Computed values

| Crystal | Case | Functional | Remark | q for E$_{VBM}$ ≤ E$_{F}$ ≤ E$_{CBM}$ in a-Si$_{3}$N$_{4}$ [e] |
|---|---|---|---|---|
| La replacing Si near the interface of a SiO$_{2}$ overlayer on Si$_{3}$N$_{4}$ | site in the amorphous SiO$_{2}$ film, 1.8 Å off interface 2, bonds to 1 nitrogen and 3 oxygen | r2SCAN | one site in one model; shallow levels aren't counted | -1 |